Calculated properties

BaSnF6 (Fm-3m, no. 225), (001) in-plane biaxial strain of +1.6%, no out-of-plane cell relaxation
functional: DFT (PBEsol)
lowest Γ-point phonon frequency excluding acoustic modes (imaginary reported as negative): 40.38 cm^-1
average ε_∞: 1.869
directionally averaged long-wavelength refractive index: 1.367
birefringence (n_e − n_o): 0.004

LaAu4Zn (F-43m, no. 216)
functional: hybrid DFT (HSE06)
near-Fermi-level density of states (DOS, window half-width ≈ 0.2 eV): 0.489 states/eV per atom

NaAlSe2 (C2/c, no. 15), (001) plane strained biaxially by +1.6%
functional: hybrid DFT (HSE06)
atomic volume: 26 Å³/atom

HfPtNiZn (Imm2, no. 44)
functional: r²SCAN+rVV10
theoretical E_g: 0.0 eV

Y2ScGaN4 (Pmmm, no. 47), lattice fixed to that of Y2ScInN4
functional: DFT (r2SCAN)
remark: without LO-TO splitting
highest Γ-point phonon frequency: 607 cm^-1

CaMg2SbAs (P3m1, no. 156)
functional: DFT (LDA)
theoretical E_g: 0.9 eV

ZnSiPSb (I212121)
functional: PET-OMAD-S+D3(BJ) (machine-learned potential)
atomic volume: 22 Å³/atom

CuInSiS4 (I-4, no. 82), lattice fixed to that of CuInSiSe4
functional: DD-RSH-CAM
theoretical minimum direct band gap: 2.968 eV